Calculations on SnIn₄Ni₁₈MgN₆ (space group C2/m, No. 12) with r2SCAN yield a shear modulus of 72 GPa and an elastic modulus of 192 GPa.
With r²SCAN+rVV10, we obtain for Tl₁₃Sb₅O₂ (space group P1̄, No. 2) an enthalpy of formation of -0.25 eV atom⁻¹.